Computed values

- TiIrGe (Pnma): OFR2 density of states within about 0.4 eV of the Fermi level 0.668 states/eV per atom
- BePbSb2 (I-42d, No. 122): vdW-DF2 density of states within about 0.4 eV of the Fermi level 0.272 states/eV per atom
- Ni3Sn (Pmmn, No. 59): DFT-r2SCAN density of states within about 0.4 eV of the Fermi level 0.845 states/eV per atom
- Cu10MgSr (Pmmm, No. 47): PBEsol+D3(BJ) density of states within about 0.4 eV of the Fermi level 0.338 states/eV per atom
- Ga5RuSc (P4/mmm, No. 123), point defect Hf_Sc, substitution level 1/4: r2SCAN+SOC density of states within about 0.4 eV of the Fermi level 0.339 states/eV per atom
- TaW7 (Pm-3), Mn substituting for W (14-fold site), 3.57% Mn: DFT-r2SCAN density of states within about 0.4 eV of the Fermi level 0.524 states/eV per atom
- Co2Ga4Hf3 (P3, No. 143): DFT-PBEsol density of states within about 0.4 eV of the Fermi level 0.508 states/eV per atom
- Si7Zr10 (P-31m, No. 162), point defect Ti_Zr (site 1 of 3), substitution level 1/30: SOGGA density of states within about 0.4 eV of the Fermi level 0.627 states/eV per atom
- Ta2V2GeSi (P4mm): HISS density of states within about 0.4 eV of the Fermi level 0.354 states/eV per atom
- CoSn2 (I4/mcm), Ni substituting for Sn, 25% Ni: DFT-PBEsol density of states within about 0.4 eV of the Fermi level 0.790 states/eV per atom
- VRh3 (Pm-3m), Na substituting for V, 1 in 8: DFT-HSE06 density of states within about 0.4 eV of the Fermi level 0.500 states/eV per atom
- IrTa (Pmma, No. 51), (001) face, 9.6 Å thick film: DFT-PBEsol density of states within about 0.4 eV of the Fermi level 0.846 states/eV per atom
- CaScSn6 (P4/mmm, No. 123): HISS density of states within about 0.4 eV of the Fermi level 0.363 states/eV per atom
- Mg8Pd2Sn3 (Cmmm, No. 65): DFT-HSE06 density of states within about 0.4 eV of the Fermi level 0.270 states/eV per atom
- InPtRh2 (P4/mmm, No. 123): WC density of states within about 0.4 eV of the Fermi level 0.947 states/eV per atom
- Al8Fe5 (I-43m, No. 217), point defect Be_Fe (12-fold site), substitution level 1/10: SCAN density of states within about 0.4 eV of the Fermi level 0.410 states/eV per atom, spin polarisation near the Fermi level -25.79 %, net spin moment of the cell 15.12 μB, largest spin moment on one atom 2.266 μB
- LaMgPd (P-62m, No. 189): DFT-HSE06 density of states within about 0.4 eV of the Fermi level 0.624 states/eV per atom
- Zr3NbAl12 (P4mm), neutral Zr vacancy (site 1 of 3), 64-atom cell: rev-vdW-DF2 density of states within about 0.4 eV of the Fermi level 0.301 states/eV per atom
- ZrTiCo2Ge2 (Pmn21): vdW-DF3-opt2 density of states within about 0.4 eV of the Fermi level 0.753 states/eV per atom
- HfTi2Te2Se4 (C2/c): r2SCAN+D3(BJ) density of states within about 0.4 eV of the Fermi level 0.329 states/eV per atom, energy of mixing from HfTi2Se6 and HfTi2Te6 in the P-31c structure 9.905 meV/atom
- Au5CuBi (P4/mmm), Ge substituting for Bi, 1 in 4: DFT-HSE06 density of states within about 0.4 eV of the Fermi level 0.289 states/eV per atom
- GaMgPd2Sr (I-4m2, No. 119), point defect Zn_Ga, substitution level 1/5: HSEsol density of states within about 0.4 eV of the Fermi level 0.372 states/eV per atom
- MgOSc2Zr (P4/mmm, No. 123): DFT-PBEsol density of states within about 0.4 eV of the Fermi level 0.630 states/eV per atom
- BiP2Te3Y6 (P-1, No. 2), neutral point defect H_i, 36-atom supercell: r2SCAN+SOC density of states within about 0.4 eV of the Fermi level 0.299 states/eV per atom
- CN2VW2 (P3m1, No. 156): DFT-PBEsol density of states within about 0.4 eV of the Fermi level 0.325 states/eV per atom
- CoFe2Ni5 (Cmmm, No. 65): DFT (LDA) density of states within about 0.4 eV of the Fermi level 0.893 states/eV per atom, spin polarisation near the Fermi level -50.37 %, largest spin moment on one atom 2.783 μB
- Sc2S (P63mc), N substituting for S, 1 in 8: DFT-r2SCAN (remark: doubtful: the average over energy may be far from the value at the Fermi level itself, and can even change the other way) density of states within about 0.4 eV of the Fermi level 0.842 states/eV per atom
- GeHfPd (P31m, No. 157), point defect Ga_Ge (next to 6 Hf and 3 Pd), substitution level 1/9: optPBE-vdW density of states within about 0.4 eV of the Fermi level 0.468 states/eV per atom
- RuO2 (P42/mnm): HSEsol density of states within about 0.4 eV of the Fermi level 0.227 states/eV per atom
- InIr2Ti2 (P4/mbm, No. 127): HISS density of states within about 0.4 eV of the Fermi level 0.477 states/eV per atom
- CaGaRh2Si (I4mm, No. 107): DFT-r2SCAN density of states within about 0.4 eV of the Fermi level 0.378 states/eV per atom
- Bi3Pd12Zr (P4/mmm, No. 123), neutral point defect Kr_i, 32-atom supercell: DFT-HSE06 (remark: doubtful: the average over energy may be far from the value at the Fermi level itself, and can even change the other way) density of states within about 0.4 eV of the Fermi level 0.344 states/eV per atom